Simulation summary

At the PBEsol+D3 level, wurtzite BeSe (+3% [1-100]/[11-20] shear strain) shows a computed band-gap energy of 3.9 eV. Experimentally, unstrained BeSe (F-43m) has a band gap of 4.0 eV.
At the DFT-r2SCAN level, YZrTaO6 (P42nm) (at the lattice parameters of ScZrTaO6) shows a min. optical phonon freq. at Γ (imag. as negative) of -65.99 1/cm, a one-third of the trace of the high-frequency dielectric tensor of 4.528, a n_avg (long-wavelength limit, mean over directions) of 2.128 and a Δn (ne − no) of 0.081.